First-principles data

(101) surface of α-cristobalite SiO2 with 4.9 Q³ silanols/nm², band of the bend of OH bonded to Si (mixed with the Si-O stretch of OH bonded to Si; motion of the slab's own bonds; the lower in wavenumber of 2 such; 4 modes per cell) at the reacting site before the step Ge-O-H* + HfCl4 → Ge-O-HfCl3* + HCl (earlier: GeCl4 binds at O-H and loses Cl as HCl, then H2O replaces the grafted group's Cl with OH, releasing HCl (three times)), simulation cell of 1.6 nm²
functional: r2SCAN+rVV10
weight of the assigned motion in the band: 55 %

the reaction TiCp2* → Ti(Cp)* + (Cp)* on N/Ti-terminated TiN(100)
functional: r2SCAN+rVV10//rev-vdW-DF2
remark: the same calculation in rev-vdW-DF2 missed its lab check; the saddle has no imaginary mode on a rigid slab; DFT didn't follow the whole path
activation energy (E_a) relative to the adsorbed reactant state: 0.51 eV